Simulation summary

Sc4Ag2InAl intermetallic (space group R-3m) by DFT-HSE06 -> density of states within about 0.2 eV of the Fermi level 0.431 states/eV per atom
Br1 I2 Ti1 (space group Ama2), +3% uniaxial strain along [010], other dimensions held by rVV10 (remark: doubtful) -> energy relative to the unstrained cell 2.317 meV/atom, uniaxial stress, positive in tension 0.673 GPa
As1 Bi1 Co2 S2 (space group P2_1) by vdW-DF-C09 (remark: doubtful: it includes the strain energy of another functional's geometry) -> formation energy -0.42 eV per atom
Si (space group Ia-3), +1.2% uniaxial strain along [001] by DFT (LDA) -> calculated band gap 0.00 eV [expt.: unstrained Si (BC8, Ia-3): band gap = 0.03 eV (direct)]
TiNi4 intermetallic (space group R-3m) by PBEsol+SOC -> calculated band gap 0.00 eV
rhombohedral BiFeO3 (space group R3c), +3.6% shear strain between [0001] and [11-20] by DFT-r2SCAN -> net magnetic moment 0.00 μB per atom [expt.: BiFeO3 (perovskite): saturation moment per atom = 0.01 μB (in a saturating field, 5 K, weak ferromagnetism of canted antiferromagnet, epitaxial film, SQUID magnetometry)]
Ni1 Sb2 Se6 (space group C2/m) by PBEsol+DMFT -> largest lasting moment of a d shell in the paramagnet 0.076 μB, largest instantaneous moment of a d shell 0.999 μB, mass enhancement of the quasiparticles 1.061
MnFePdNi (space group P2/m) by TM (remark: not the ground state) -> net magnetic moment 1.85 μB per atom
titanium hafnium vanadium oxide TiHf2VO8 (space group C222), -1% biaxial strain in the (100) plane by DFT-HSE06 -> net magnetic moment 0.08 μB per atom
vanadium selenide V5Se4 (space group I4/m), +1.5% biaxial strain in the (001) plane by DFT-PBEsol (remark: doubtful: the average over energy may be far from the value at the Fermi level itself, and can even change the other way) -> density of states within about 0.2 eV of the Fermi level 0.692 states/eV per atom
Ir5CoAl4 (space group P4/mmm), -0.5% biaxial strain in the (001) plane by DFT-PBEsol -> energy relative to the unstrained cell 0.610 meV/atom, mean in-plane stress, positive in tension -1.424 GPa
F6 K2 N1 Na1 (space group Fm-3m) by evGW0@r²SCAN -> calculated band gap 6.22 eV